First-principles data

trigonal Ge2SbGaTe5 (P3m1, no. 156), Vac_Sb (q = 0), 36-atom cell, μ_i = μ_i(pure element) / rev-vdW-DF2 / formation energy: 1.04 eV
cubic Sr2CuAsO6 (Fm-3m, no. 225), Vac_Cu (q = 0), 40-atom cell, μ_i = μ_i(pure element) / SevenNet-0 (machine-learned potential) / formation energy: 2.79 eV
rhombohedral Sn2GeSi (R3m, no. 160), Sn_Si (q = 0), 28-atom cell, μ_i = μ_i(pure element) / PBE+D3(BJ) (remark: doubtful: it includes the strain energy of another functional's geometry) / formation energy: -0.14 eV
LaTaO4 (Cmc21), neutral O vacancy (site 2 of 4), 24-atom cell, from the pure elements / PBEsol / formation energy: 6.47 eV
Y2GeSiO7 (Cm), neutral Si-on-Ge antisite, 55-atom cell, from the pure elements / r²SCAN+D3(BJ) (remark: doubtful: it includes the strain energy of another functional's geometry) / formation energy: -3.72 eV
Zr2TiSnN4Cl4 (Fmm2), neutral Ti-on-Zr antisite, 36-atom cell, from the pure elements / r²SCAN+rVV10 / formation energy: 0.73 eV
zinc-blende BP, B_P (q = 0), 54-site supercell, μ_P at the P-rich limit / PBE+D3(BJ) (remark: doubtful: it includes the strain energy of another functional's geometry) / formation energy: 4.69 eV
In5AlP6 (P1), neutral Al-on-In antisite (site 3 of 5), 24-atom cell, from the pure elements / PBEsol / formation energy: -0.69 eV
Fe2Ni (Immm), neutral Fe vacancy, 27-atom cell, Fe-rich / PBEsol / formation energy: 1.81 eV
orthorhombic Al4P3As (Amm2, no. 38), Vac_P (q = 0) (site 1 of 2), 32-atom cell, μ_i = μ_i(pure element) / MACE-MPA-0 (machine-learned potential) / formation energy: 3.54 eV
WMo2C3 (P-6m2), neutral N interstitial, 24-atom cell, from the pure elements / LDA (remark: doubtful: it includes the strain energy of another functional's geometry) / formation energy: 3.11 eV
rock-salt AlAs (Fm-3m, no. 225), Vac_Al (q = 0), 54-site supercell, μ_Al at the Al-rich limit / LAK (remark: doubtful: it includes the strain energy of another functional's geometry) / formation energy: 0.94 eV
cubic GaAl3N4 (P-43m, no. 215), Vac_N (q = 0), 32-atom cell, μ_i = μ_i(pure element) / PBE+rVV10L (remark: doubtful: it includes the strain energy of another functional's geometry) / formation energy: 5.22 eV
CuPt-ordered AlGaAs2, As_Al (q = 0), 28-atom cell, μ_i = μ_i(pure element) / PBE / formation energy: 2.24 eV
rhombohedral InGa3AlP5 (R3m, no. 160), Vac_Ga (q = 0) (site 1 of 3), 40-atom cell, μ_i = μ_i(pure element) / r2SCAN (remark: doubtful) / formation energy: 4.52 eV
rhombohedral Ge5SiN8 (R-3m, no. 166), O_i (q = 0), 28-atom cell, μ_i = μ_i(pure element) / SevenNet-l3i5 (machine-learned potential) / formation energy: 1.96 eV